Computed values

| Crystal | Symmetry | Case | Theory | Remark | Result |
|---|---|---|---|---|---|
| tetragonal (P42/nmc) HfO2 with Be on 3.12% of the cation sites and compensating vacancies on 1.56% of the O sites | - | clamped to the polar phase's (001) plane at -2% biaxial strain, in its own lowest orientation, one quasi-random Hf31BeO63 cell | r2SCAN+rVV10 | the tetragonal cell is distorted, and is tetragonal only on average | density 10.539 g/cm³; effective polar phonon frequency 247 cm-1 |
| solid Zn(tmeda)(C4H7)2 (C4H7 has SMILES [CH-]=C(C)C) | - | molecular crystal, space group P21/c, 4 formula units per primitive cell | rev-vdW-DF2 | - | density 1.217 g/cm³; lattice constant along the unique axis 11.350 Å |
| tantalum(III) nitride | Fm-3m | randomly located tantalum vacancy defects (V_Ta), 5.8 per 100 lattice sites, or 12% of the Ta sites | GGA-PBEsol | the perfect host distorts too | density 14.1 g/cm³; volume change from the perfect crystal with as many sites (uncertain by 0.5 points or more) -2.3 % |
| polar orthorhombic (Pca21) HfO2 with Gd on 3.12% of the cation sites, Sc on 3.12% of the cation sites and compensating vacancies on 1.56% of the O sites | - | stress-free, one quasi-random Hf30GdScO63 cell | r2SCAN+rVV10 | - | density 10.204 g/cm³; effective polar phonon frequency 308 cm-1 |